DFT results

## MgCs₂H₄ (I4/mmm, No. 139)
DD-RSH-CAM with spin-orbit coupling results
computed band gap: 5.28 eV

## AuSr₂O₃ (C2/m, No. 12)
DFT-r2SCAN results
computed band gap: 1.62 eV

## RhCa (Pnma, No. 62)
DFT-r2SCAN results
computed band gap: 0.00 eV

## AcKO₂ (R3̄m, No. 166)
DFT-HSE06 results
computed band gap: 4.50 eV

## IrAs (Pnma, No. 62)
DFT-r2SCAN results
computed band gap: 0.00 eV

## K2HfP2 (Ibam)
DD-r2SCANH with spin-orbit coupling results
computed band gap: 2.07 eV

## Mn₂Cs₃GeCl₉ (Amm2, No. 38)
DFT-HSE06 results
computed band gap: 2.68 eV

## Re₂Cs₂S₅ (R3̄c, No. 167)
DFT-HSE06 results
computed band gap: 1.79 eV

## ordered LaAs₀.₂₅P₀.₇₅ (Pm3̄m, No. 221)
r2SCAN+rVV10 results
computed band gap: 0.00 eV

## Cs₂N₃OH (Pnma, No. 62)
DFT-HSE06 results
computed band gap: 5.33 eV

## Bi₂CdSrNa₂ (Pmc2₁, No. 26)
DFT-HSE06 results
computed band gap: 0.00 eV

## BaTiGe3O9 (P-6c2)
DFT-r2SCAN results
computed band gap: 3.71 eV

## K₂CN₂ (C2/m, No. 12)
r2SCAN+rVV10 results
computed band gap: 3.90 eV

## YAgS2 (R-3m)
DFT-r2SCAN results
computed band gap: 2.35 eV

## Bi₃PdRh₃Li₂ (P6₃/mcm, No. 193)
r2SCAN+rVV10 results
computed band gap: 0.00 eV

## ordered Cd₀.₅Zn₀.₅PS₃ (R3, No. 146)
DFT-HSE06 results
computed band gap: 3.12 eV

## AgThPO (P4/nmm, No. 129)
DFT-HSE06 results
computed band gap: 0.41 eV

## InRbCs₂F₆ (Fm3̄m, No. 225)
DFT-HSE06 results
computed band gap: 7.55 eV

## (H3O)PbI3 (R-3)
DFT-HSE06 results
computed band gap: 3.63 eV

## Mg4AlPS4 (I-4)
DFT-r2SCAN results
computed band gap: 2.99 eV

## AuSbO₄ (Cmmm, No. 65)
DFT-HSE06 results
computed band gap: 2.62 eV

## Ru₂YSiC (Cmcm, No. 63)
DFT-r2SCAN results
computed band gap: 0.00 eV

## GaSrH₅ (R3̄c, No. 167)
r2SCAN+rVV10 results
computed band gap: 3.32 eV

## NaZnPS4 (I-4)
G0W0 with spin-orbit coupling results
computed band gap: 4.92 eV

## Li₆NBr₂F (Fm3̄m, No. 225)
DFT-HSE06 results
computed band gap: 3.25 eV

## PdTl₂SiS₄ (I4/mcm, No. 140)
DFT-HSE06 results
computed band gap: 0.98 eV

## Tl₂Li₂SiS₄ (C222, No. 21)
DFT-HSE06 results
computed band gap: 2.80 eV

## Be₄IBrF₆ (Cm, No. 8)
DFT-r2SCAN results
computed band gap: 5.34 eV

## RbPN₂ (Fd3̄m, No. 227)
DFT-HSE06 results
computed band gap: 4.30 eV

## Pb₃As₂O₈ (R3̄m, No. 166)
DFT-HSE06 results
computed band gap: 4.32 eV

## GaBa₂SiC₆ (P6̄m2, No. 187)
DFT-PBEsol results
computed band gap: 0.00 eV

## BeCa₂N₂ (I4/mmm, No. 139)
DFT-HSE06 results
computed band gap: 2.00 eV